Simulation summary

At the rVV10 level, MgLa2SiO6 (space group C2/m, No. 12) (keeping the MgLa2TiO6 lattice) shows a calculated band gap of 3.75 eV. At the r2SCANh level, Na3TaS2Se2 (space group Fmm2) shows a calculated band gap of 2.79 eV. At the HSE06 level, ordered Si0.5Ge0.125Sn0.375 (space group P2, No. 3) (remark: doubtful) shows a calculated band gap of 0.28 eV. According to HSE06, CaH4Se2Br2 (space group C2/m) has a calculated band gap of 4.37 eV. According to HSE06, NaRb2TlF6 (space group R-3, No. 148) ((0001) plane strained biaxially by -2.25%, remaining dimensions unchanged) has a calculated band gap of 5.80 eV. At the M05-2X level, CaAgSb (space group P63mc, No. 186) shows a calculated band gap of 2.86 eV. At the HSE06 level, CaMgGe2Al (space group I-4m2, No. 119) shows a calculated band gap of 0.00 eV. According to HSE03, Sc3Pd2Cu (space group P4/mmm) has a calculated band gap of 0.00 eV. At the HSE06 level, Al4As3Sb (space group Pmm2) (at 6 GPa) shows a calculated band gap of 1.30 eV. At the HISS+SOC level, ordered Rb0.5Cs0.5AgAuP (space group C2, No. 5) shows a calculated band gap of 1.56 eV. At the HSE06 level, Na2LaO6I (space group R-3, No. 148) shows a calculated band gap of 4.40 eV. At the r²SCAN level, HfTaNbC3 (space group P3m1, No. 156) shows a calculated band gap of 0.00 eV. At the GGA-PBEsol level, MoPd2 (space group Immm, No. 71) shows a calculated band gap of 0.00 eV. At the HSE06 level, Ag2ZrTeO6 (space group R3) shows a calculated band gap of 2.60 eV. According to HSE06, Mg2Zn2SnPbO8 (space group C2/m, No. 12) (keeping the Mg2Zn2SnGeO8 lattice) has a calculated band gap of 3.30 eV. At the r²SCAN level, BeZnSe2 (space group Pmc21, No. 26) shows a calculated band gap of 2.98 eV.